Relaxed structures from a DFT study of a Ge dangling bond (backed by two Si and one Ge) near the interface of SiO2 on relaxed Si0.5Ge0.5(001)

They can include metastable forms and reference structures, such as a clean host or a free molecule. Learned potentials proposed many of the starting structures, and made any amorphous part.

A reaction's end (ClGe47H5O73Si89), relaxed in HSE06:
215
Lattice="11.1006 0 0 0 11.1006 0 0.0499 0.6202 30.3851" pbc="T T T"
O 10.381 5.591 0.15
O 10.91 0.362 0.348
O 5.347 9.187 0.416
O 3.515 10.962 0.445
Ge 6.615 1.165 0.518
Ge 1.655 7.33 0.491
Si 4.676 4.798 0.723
Si 0.926 1.466 0.801
Si 6.597 6.306 0.756
Si 9.896 10.267 0.818
Si 9.499 4.47 0.923
Si 5.826 8.31 1.716
Si 2.685 0.327 1.813
Ge 5.605 2.936 1.918
Si 2.825 5.753 1.886
Ge 0.08 8.571 1.938
Si 8.199 0.167 2.044
Ge 10.959 3.05 2.106
Si 8.166 5.656 2.341
Ge 4.202 7.202 3.228
Ge 4.092 1.603 3.284
Si 1.433 4.397 3.309
Si 6.947 9.753 3.3
Si 1.506 9.913 3.297
Ge 9.563 1.588 3.447
Ge 9.7 7.191 3.357
Si 6.901 4.173 3.554
Ge 5.497 11.194 4.634
Ge 11.106 0.143 4.682
Si 2.758 3.01 4.702
Ge 5.477 5.694 4.728
Ge 11.104 5.731 4.714
Si 2.828 8.553 4.694
Si 8.338 8.543 4.763
Si 8.296 2.931 4.922
Ge 6.895 1.472 6.146
Ge 1.396 1.585 6.079
Si 4.079 4.355 6.131
Si 9.701 4.366 6.147
Ge 1.429 7.147 6.084
Ge 6.96 7.094 6.094
Si 4.124 9.903 6.111
Si 9.694 9.908 6.12
Si 2.751 0.168 7.476
Ge 5.512 2.974 7.49
Ge 11.108 2.991 7.503
Si 2.731 5.714 7.5
Si 8.312 5.706 7.505
Ge 5.55 8.541 7.474
Ge 11.104 8.546 7.498
Si 8.313 11.224 7.514
Ge 4.091 1.579 8.889
Ge 9.674 1.568 8.87
Si 6.95 4.334 8.874
Si 1.392 4.358 8.896
Ge 4.117 7.127 8.855
Ge 9.661 7.131 8.884
Si 1.405 9.917 8.886
Si 6.946 9.887 8.888
Si 8.323 2.98 10.246
Ge 5.523 5.708 10.245
Si 2.77 8.543 10.246
Si 2.755 3.013 10.273
Ge 11.062 5.697 10.269
Si 8.28 8.534 10.264
Ge 5.536 11.27 10.26
Ge 11.088 11.269 10.285
Ge 1.403 7.118 11.622
Si 4.132 9.894 11.632
Si 9.63 9.898 11.624
Ge 1.411 1.614 11.675
Ge 6.96 1.601 11.65
Si 9.65 4.331 11.653
Si 4.111 4.373 11.654
Ge 6.915 7.126 11.66
Ge 5.571 3.067 13.028
Si 2.751 5.724 13.045
Si 8.263 5.68 13.007
Ge 11.033 8.508 12.956
Si 2.803 11.269 12.997
Si 8.291 11.256 13.029
Ge 11.086 3.031 13.075
Ge 5.493 8.536 13.072
Si 1.344 9.911 14.247
Ge 4.233 1.573 14.374
Ge 9.626 1.604 14.404
Ge 9.661 7.033 14.36
Si 6.961 9.87 14.429
Si 1.411 4.4 14.476
Si 6.883 4.471 14.5
Ge 4.027 7.157 14.491
Si 2.798 2.945 15.73
Si 8.365 8.487 15.739
Ge 11.091 11.257 15.689
Si 8.277 3.046 15.765
Si 2.549 8.578 15.76
Ge 11.102 5.772 15.897
Ge 5.654 11.263 15.866
Ge 5.487 5.899 15.974
Si 1.837 1.083 16.836
Si 10.157 9.448 16.928
Ge 3.53 10.451 16.861
Si 0.752 7.759 17.07
Si 7.141 1.578 17.164
Si 4.215 4.196 17.151
Ge 9.806 4.158 17.252
Si 6.993 7.344 17.286
H 10.807 3.087 17.706
O 8.345 0.95 18.115
O 7.63 6.177 18.217
O 3.144 4.812 18.327
O 6.635 8.564 18.348
Si 5.48 2.633 18.373
H 3.478 6.245 18.365
Cl 3.967 7.487 18.378
O 1.599 1.139 18.47
O 9.779 9.878 18.474
O 4.229 1.641 18.66
O 0.937 7.532 18.7
O 3.324 10.343 18.661
Si 8.779 5.385 19.028
H 4.087 10.023 19.161
Si 8.948 11.041 19.225
Si 2.849 1.437 19.478
O 0.843 5.062 19.582
Si 2.326 4.45 19.713
O 9.797 6.482 19.656
O 6.074 3.015 19.83
Si 0.297 6.574 19.827
Si 6.703 9.097 19.87
O 2.35 2.907 20.004
O 7.676 10.374 19.978
O 9.931 0.691 20.29
O 8.087 4.615 20.278
O 5.218 9.563 20.393
Si 6.668 4.097 20.849
O 3.2 0.768 20.897
O 5.587 5.286 20.933
O 7.187 7.951 20.918
O 2.985 5.2 20.958
O 0.668 7.108 21.3
O 4.145 7.417 21.442
Si 4.269 5.839 21.657
Si 4.506 8.94 21.738
Si 10.477 11.405 21.773
O 9.91 9.917 22.011
O 0.974 11.323 22.026
O 3.172 9.692 22.197
Si 2.575 11.204 22.208
O 6.869 3.399 22.276
Si 6.97 7.943 22.526
O 9.865 1.313 22.862
Si 0.626 6.914 22.898
O 5.699 8.915 22.853
O 6.732 6.453 23.088
O 4.195 5.495 23.236
O 11 5.531 23.289
O 8.258 8.421 23.305
Si 9.684 9.105 23.373
O 3.08 0.734 23.607
O 2.082 6.958 23.557
O 10.895 8.095 23.593
Si 6.572 3.013 23.812
O 5.184 2.228 23.968
Si 9.316 1.986 24.216
O 9.792 3.501 24.188
O 7.707 1.967 24.275
Si 3.254 6.209 24.349
Si 10.097 5.022 24.52
Si 7.146 5.9 24.561
O 9.58 10.056 24.637
Si 4.025 1.413 24.729
O 6.596 4.381 24.693
O 8.747 5.882 24.662
O 4.035 7.322 25.214
O 2.71 5.06 25.32
O 3.111 2.474 25.52
O 9.86 1.292 25.573
O 6.564 6.929 25.674
O 4.641 11.483 25.829
O 10.869 5.129 25.924
Si 10.159 10.839 25.883
O 0.653 10.604 26.03
Si 3.148 3.87 26.303
Si 5.196 7.537 26.319
O 5.227 9.098 26.751
O 4.589 4.145 26.969
Si 4.475 10.494 27.113
O 9.458 10.271 27.228
O 2.89 10.252 27.334
Si 1.424 10.88 27.428
O 2.134 3.826 27.526
Si 10.587 5.024 27.5
O 1.35 1.358 27.692
O 4.915 6.668 27.653
O 9.084 5.532 27.839
O 10.777 3.491 28.031
Si 5.129 5.13 28.124
O 0.546 6.01 28.234
Si 1.142 2.832 28.283
O 6.677 4.705 28.286
O 5 11.117 28.533
Si 10.132 9.693 28.58
O 0.595 10.153 28.611
O 10.187 8.095 28.71
Si 7.952 5.392 28.98
Si 0.128 7.046 29.406
O 4.38 4.981 29.548
H 7.388 2.305 29.668
O 7.42 6.788 29.654
O 1.526 2.818 29.84
O 9.302 10.298 29.819
O 8.562 4.44 30.158
Si 5.026 11.255 30.173
H 2.738 8.946 30.354

A reaction's end (ClGe47H3O72Si89), relaxed in HSE06:
212
Lattice="11.1006 0 0 0 11.1006 0 0.0499 0.6202 30.3851" pbc="T T T"
O 10.391 5.595 0.147
O 10.941 0.373 0.345
O 5.368 9.185 0.42
Ge 6.634 1.164 0.527
Ge 1.671 7.328 0.497
O 3.536 10.958 0.458
Si 4.692 4.793 0.722
Si 0.958 1.478 0.796
Si 6.613 6.302 0.756
Si 9.924 10.279 0.818
Si 9.514 4.47 0.924
Si 5.847 8.306 1.719
Si 2.703 0.329 1.821
Ge 5.621 2.934 1.923
Si 2.843 5.749 1.888
Ge 0.097 8.574 1.94
Si 8.223 0.167 2.048
Ge 10.979 3.052 2.104
Si 8.182 5.654 2.345
Ge 4.221 7.196 3.23
Ge 4.111 1.6 3.293
Si 1.452 4.393 3.314
Si 6.97 9.748 3.303
Si 1.523 9.911 3.302
Ge 9.586 1.587 3.449
Ge 9.717 7.19 3.36
Si 6.918 4.17 3.558
Ge 5.517 11.186 4.638
Ge 0.022 0.138 4.688
Si 2.774 3.003 4.711
Ge 0.019 5.726 4.717
Ge 5.492 5.687 4.734
Si 2.844 8.545 4.694
Si 8.354 8.536 4.771
Si 8.313 2.926 4.924
Ge 6.915 1.464 6.148
Ge 1.413 1.575 6.089
Si 4.095 4.348 6.14
Ge 1.447 7.139 6.088
Ge 6.973 7.086 6.102
Si 4.14 9.891 6.112
Si 9.712 9.901 6.126
Si 9.716 4.358 6.15
Ge 0.019 2.98 7.509
Ge 5.529 2.961 7.496
Si 2.745 5.705 7.508
Si 8.325 5.694 7.51
Ge 0.021 8.535 7.502
Ge 5.557 8.529 7.481
Si 8.329 11.216 7.52
Si 2.768 11.25 7.481
Ge 4.11 1.558 8.891
Ge 9.686 1.558 8.883
Si 1.405 4.344 8.899
Si 6.965 4.32 8.883
Ge 4.127 7.115 8.871
Ge 9.677 7.117 8.884
Si 1.423 9.9 8.896
Si 6.957 9.877 8.887
Si 2.767 2.987 10.268
Si 8.333 2.968 10.264
Ge 5.534 5.688 10.255
Ge 11.073 5.68 10.274
Si 2.779 8.526 10.271
Si 8.287 8.518 10.254
Ge 5.556 11.257 10.272
Ge 11.104 11.253 10.289
Ge 1.406 7.088 11.643
Si 4.151 9.886 11.646
Si 9.633 9.881 11.61
Ge 1.424 1.599 11.681
Ge 6.973 1.588 11.676
Si 4.123 4.334 11.652
Si 9.665 4.319 11.67
Ge 6.932 7.111 11.659
Ge 11.006 8.48 12.949
Si 2.752 5.656 13.045
Si 8.274 5.671 13.019
Si 8.321 11.237 13.037
Si 2.825 11.268 13.009
Ge 5.574 3.049 13.059
Ge 11.1 3.011 13.088
Ge 5.515 8.517 13.073
Si 1.333 9.892 14.195
Ge 4.232 1.574 14.432
Ge 9.652 1.583 14.428
Ge 9.651 7.018 14.396
Ge 4.054 7.087 14.444
Si 6.992 9.849 14.426
Si 1.423 4.347 14.517
Si 6.901 4.463 14.518
Si 2.534 8.499 15.627
Ge 0.045 11.236 15.697
Si 2.806 2.926 15.844
Si 8.29 3.031 15.781
Si 8.354 8.479 15.785
Ge 11.112 5.745 15.909
Ge 5.705 11.247 15.863
Ge 5.491 5.871 15.985
Ge 3.589 10.308 16.715
Si 1.915 0.976 16.907
Si 10.198 9.431 16.908
Si 0.784 7.734 17.056
Si 7.145 1.58 17.193
Si 4.2 4.267 17.246
Ge 9.818 4.14 17.272
Si 6.947 7.34 17.325
H 10.82 3.069 17.726
O 8.375 0.962 18.115
O 7.639 6.163 18.197
Si 5.439 2.597 18.41
O 3.25 5.07 18.356
O 6.446 8.459 18.427
O 9.878 9.908 18.45
O 1.71 0.951 18.552
O 4.271 1.477 18.697
O 0.929 7.548 18.691
Cl 3.279 9.43 18.699
Si 8.771 5.373 19.031
Si 8.998 11.033 19.2
Si 2.877 1.528 19.523
Si 2.388 4.604 19.649
O 0.865 5.109 19.553
O 9.783 6.476 19.66
O 2.402 3.03 19.784
Si 0.282 6.598 19.821
O 6 3.012 19.873
Si 6.683 9.099 19.904
O 7.74 10.304 19.887
O 9.944 0.688 20.293
O 8.052 4.595 20.258
O 5.34 9.718 20.563
Si 6.628 4.115 20.854
O 5.572 5.331 20.92
O 7.189 7.951 20.948
O 3.15 0.897 20.964
O 2.961 5.174 21.031
O 4.082 7.476 21.157
O 0.641 7.116 21.304
Si 4.247 5.937 21.593
Si 4.481 8.942 21.697
Si 10.463 11.396 21.784
O 9.864 9.92 22.018
O 0.955 11.297 22.054
O 3.156 9.713 22.164
Si 2.557 11.217 22.232
O 6.841 3.421 22.28
Si 6.936 7.901 22.548
O 9.864 1.323 22.864
Si 0.572 6.916 22.902
O 5.552 8.683 22.906
O 6.885 6.375 23.054
O 4.243 5.759 23.201
O 10.986 5.515 23.301
O 8.128 8.553 23.366
Si 9.607 9.122 23.384
O 3.066 0.713 23.644
O 2.019 7.017 23.585
O 10.767 8.05 23.578
Si 6.563 3.006 23.809
O 5.167 2.232 23.959
Si 9.299 1.987 24.216
O 9.743 3.511 24.191
O 7.689 1.943 24.256
Si 3.232 6.297 24.347
Si 10.096 5.016 24.549
Si 7.165 5.876 24.571
O 9.61 10.081 24.644
Si 4.025 1.412 24.742
O 6.605 4.362 24.708
O 8.76 5.886 24.77
O 2.752 5.043 25.226
O 3.938 7.375 25.312
O 3.121 2.475 25.537
O 9.854 1.313 25.58
O 6.501 6.926 25.615
O 4.664 11.495 25.841
O 10.906 5.089 25.934
Si 10.176 10.865 25.89
O 0.672 10.645 26.037
Si 3.16 3.896 26.273
Si 5.18 7.555 26.331
O 5.257 9.115 26.765
O 4.593 4.187 26.952
Si 4.496 10.505 27.122
O 9.479 10.285 27.233
O 2.911 10.259 27.338
Si 1.45 10.9 27.435
O 2.138 3.864 27.496
Si 10.611 5.018 27.511
O 1.401 1.377 27.708
O 4.957 6.691 27.68
O 9.107 5.525 27.845
O 10.805 3.494 28.065
Si 5.148 5.144 28.123
O 0.562 6.022 28.233
Si 1.184 2.854 28.287
O 6.693 4.702 28.282
O 5.016 11.128 28.544
Si 10.155 9.707 28.582
O 0.617 10.169 28.612
O 10.207 8.108 28.714
Si 7.969 5.385 28.98
Si 0.141 7.053 29.408
O 4.399 4.977 29.546
H 7.404 2.303 29.675
O 7.439 6.781 29.657
O 1.578 2.837 29.844
O 9.326 10.311 29.822
O 8.576 4.435 30.163
Si 5.046 11.256 30.183
H 2.756 8.943 30.361
